{"formula": "Ba2PdPtIn4(100)", "sg": "Amm2", "case": "outermost layer a half layer of BaPd, subsurface In", "xc": "r²SCAN", "isotropic part of the surface stress tensor (positive for tension) [N/m]": 0.7}
{"formula": "hexagonal Ti5Si3", "case": "dilute C-for-Si substitution", "xc": "r²SCAN", "solution energy at the solubility limit [eV]": 2.12, "change in volume on solute incorporation [Å³ per solute atom]": -10.7}